First-principles data

We ran DFT (r2SCAN) on a zirconium-for-cadmium substitution in zinc blende CdS (F-43m) (on 1 of 16 sublattice sites) and found that its lattice constant a is 5.899 Å, its mean distance from the doped site to its 4 nearest neighbours is 2.514 Å and its change in volume per atom is 1.115 %. When Ga2Cu3Ca2 (C2/m) is calculated with DFT (r2SCAN), the lattice constant a is 10.76 Å, the lattice constant b is 4.026 Å and the lattice constant c is 6.915 Å. When a gallium-for-germanium substitution in Au2CaGeS2Se2 (C2) (on 1 of 4 sublattice sites) is calculated with r2SCAN+D3(BJ), the lattice constant a is 10.37 Å, the lattice constant b is 7.096 Å, the lattice constant c is 6.572 Å, the mean distance from the doped site to its 4 nearest neighbours is 2.354 Å and the change in volume per atom is -2.998 %. When a (010)-oriented slab of SiS2 (thickness: approx. 12 Å) is calculated with DFT (PBEsol), the lattice constant a is 5.732 Å, the lattice constant b is 5.828 Å, the mean distance to the nearest neighbour is 2.088 Å and the height between the outermost atoms is 10.76 Å.